Calculated properties

Ge-substituted InGaZnO₄ (R3m, 11.1% of the Zn sublattice, 1.4×10²¹ cm⁻³), Ga and Zn ordered into separate layers, periodic impurities in the neutral charge state, lattice vectors from r2SCAN before doping, SOC off by HSE06 on r2SCAN geometries (remark: not checked against measurements) → VBM energy of the doped crystal relative to the pristine VBM, after alignment at the host cores -0.156 eV, band-unfolding weight of the VBM state 64 %, germanium character of the valence band edge 0.1 %, shift of the conduction band minimum on doping, referenced to the host atomic cores -0.412 eV, Bloch character retained by the conduction band edge 97 %, Ge contribution to the conduction band minimum 2.4 %
crystalline silicon (Fd-3m) with 9.2×10²⁰ cm⁻³ of boron impurities occupying 1.85% of the lattice sites, neutral dopants on a regular lattice, r2SCAN cell of the dopant-free crystal, SOC off by HSE06 on r2SCAN geometries (remark: not checked against measurements) → VBM energy of the doped crystal relative to the pristine VBM, after alignment at the host cores 0.128 eV, band-unfolding weight of the VBM state 99 %, boron character of the valence band edge 2.5 %, shift of the conduction band minimum on doping, referenced to the host atomic cores 0.077 eV, Bloch character retained by the conduction band edge 99 %, B contribution to the conduction band minimum 0.7 %
N-doped GaAs (F-43m, 3.4×10²⁰ cm⁻³, 1.56% of As sites substituted), neutral dopants on a regular lattice, r2SCAN cell of the dopant-free crystal, SOC off by TASK on r2SCAN geometries (remark: not checked against measurements) → VBM energy of the doped crystal relative to the pristine VBM, after alignment at the host cores -0.018 eV, band-unfolding weight of the VBM state 97 %, nitrogen character of the valence band edge 0.6 %
2H-WSe₂:As (P63/mmc, 6.25% Se-site substitution, [As] = 2.0×10²¹ cm⁻³), layered bulk, neutral dopants in a periodic supercell, undoped r2SCAN+rVV10 lattice parameters, without SOC by r2SCAN on r2SCAN+rVV10 geometries (remark: not checked against measurements) → VBM energy of the doped crystal relative to the pristine VBM, after alignment at the host cores 0.216 eV, band-unfolding weight of the VBM state 88 %, arsenic character of the valence band edge 8.2 %, shift of the conduction band minimum on doping, referenced to the host atomic cores 0.064 eV, Bloch character retained by the conduction band edge 96 %, As contribution to the conduction band minimum 0.7 %
Nb-substituted InGaZnO₄ (R3m, 25% of the Ga sublattice, 3.1×10²¹ cm⁻³), Ga and Zn on separate crystal planes, periodically arranged neutral dopants, cell fixed to the undoped r2SCAN one, site point group m, spin-orbit interaction omitted by LAK on r2SCAN geometries (remark: not checked against measurements; another form is close in energy, and other methods may prefer it; dopant states pin the Fermi level, so the carrier count is an estimate) → VBM energy of the doped crystal relative to the pristine VBM, after alignment at the host cores -0.120 eV, band-unfolding weight of the VBM state 95 %, niobium character of the valence band edge 0.9 %, energy of the minority-spin valence band edge relative to the majority-spin edge 0.026 eV, shift of the conduction band minimum on doping, referenced to the host atomic cores 0.107 eV, Bloch character retained by the conduction band edge 90 %
Sb-doped ZnO (P63mc, 2.08% of Zn sites substituted, 8.8×10²⁰ cm⁻³), periodic doping, neutral charge state, lattice vectors held at pristine r2SCAN values, 3m symmetry at the dopant, SOC off by HSE06 on r2SCAN geometries (remark: not checked against measurements; another form is close in energy, and other methods may prefer it) → VBM energy of the doped crystal relative to the pristine VBM, after alignment at the host cores 0.017 eV, band-unfolding weight of the VBM state 85 %, antimony character of the valence band edge 0.0 %, shift of the conduction band minimum on doping, referenced to the host atomic cores 0.188 eV, Bloch character retained by the conduction band edge 81 %, Sb contribution to the conduction band minimum 6.9 %
Sc-doped InGaZnO₄ (R3m, 6.25% of In sites, 7.7×10²⁰ cm⁻³), Ga and Zn ordered into separate layers, periodic impurities in the neutral charge state, lattice vectors from r2SCAN before doping, SOC off by TASK on r2SCAN geometries (remark: not checked against measurements) → VBM energy of the doped crystal relative to the pristine VBM, after alignment at the host cores -0.002 eV, band-unfolding weight of the VBM state 100 %, scandium character of the valence band edge 0.0 %, shift of the conduction band minimum on doping, referenced to the host atomic cores 0.067 eV, Bloch character retained by the conduction band edge 99 %, Sc contribution to the conduction band minimum 0.3 %
2H-MoS₂:Re (P63/mmc, 12.5% Mo-site substitution, [Re] = 2.3×10²¹ cm⁻³), layered bulk, neutral dopants in a periodic supercell, undoped r2SCAN+rVV10 lattice parameters, without SOC by HSE06 on r2SCAN+rVV10 geometries (remark: not checked against measurements) → VBM energy of the doped crystal relative to the pristine VBM, after alignment at the host cores -0.119 eV, band-unfolding weight of the VBM state 96 %, rhenium character of the valence band edge 5.1 %, shift of the conduction band minimum on doping, referenced to the host atomic cores -0.190 eV, Bloch character retained by the conduction band edge 93 %, Re contribution to the conduction band minimum 15 %
P63mc 4H-SiC with 2.78% Bi occupancy of the Si sublattice (1.3×10²¹ cm⁻³), neutral dopant in a periodic supercell, quasi-cubic site with 4 C neighbors, undoped r2SCAN lattice parameters, 3m site symmetry, without SOC by TASK on r2SCAN geometries (remark: not checked against measurements; another form is close in energy, and other methods may prefer it; its carriers are neither clearly free nor bound) → VBM energy of the doped crystal relative to the pristine VBM, after alignment at the host cores -0.012 eV, band-unfolding weight of the VBM state 94 %, bismuth character of the valence band edge 2.0 %, shift of the conduction band minimum on doping, referenced to the host atomic cores -0.149 eV, Bloch character retained by the conduction band edge 91 %, Bi contribution to the conduction band minimum 16 %
β-Ga₂O₃ (C2/m) containing Si_Ga defects at 9.5×10²⁰ cm⁻³ (2.5% of all Ga sites), dopants: neutral and periodic, site neighbors: 4 O, lattice: undoped r2SCAN, SOC: off by HSE06 on r2SCAN geometries (remark: not checked against measurements) → VBM energy of the doped crystal relative to the pristine VBM, after alignment at the host cores -0.027 eV, band-unfolding weight of the VBM state 95 %, silicon character of the valence band edge 0.0 %, shift of the conduction band minimum on doping, referenced to the host atomic cores -0.133 eV, Bloch character retained by the conduction band edge 99 %, Si contribution to the conduction band minimum 0.6 %
3C polytype of SiC (F-43m) in which tellurium substitutes for 1.56% of the carbon atoms (7.6×10²⁰ dopants per cm³), neutral dopants on a regular lattice, r2SCAN cell of the dopant-free crystal, SOC off by LAK on r2SCAN geometries (remark: not checked against measurements) → VBM energy of the doped crystal relative to the pristine VBM, after alignment at the host cores 0.032 eV, band-unfolding weight of the VBM state 91 %, tellurium character of the valence band edge 7.3 %, shift of the conduction band minimum on doping, referenced to the host atomic cores -0.186 eV, Bloch character retained by the conduction band edge 97 %, Te contribution to the conduction band minimum 2.6 %
InAs (F-43m) with Mg on 3.12% of the In sites (5.6×10²⁰ cm⁻³), periodic array of neutral dopants, at the undoped r2SCAN+rVV10 lattice, no spin-orbit coupling by r²SCAN (remark: not checked against measurements) → VBM energy of the doped crystal relative to the pristine VBM, after alignment at the host cores 0.026 eV, band-unfolding weight of the VBM state 99 %, magnesium character of the valence band edge 0.2 %, shift of the conduction band minimum on doping, referenced to the host atomic cores 0.101 eV, Bloch character retained by the conduction band edge 97 %, Mg contribution to the conduction band minimum 0.4 %